Computed values

With RPBE, we obtain for Ag-doped Rh Σ5 (310)[001] symmetric tilt grain boundary (fcc) (one segregated atom for every 0.91 nm² of boundary) (remark: the same calculation in r2SCAN missed its lab check) a segregation energy from a substitutional site in bulk Rh (negative if bound) (most stable site) of -0.71 eV.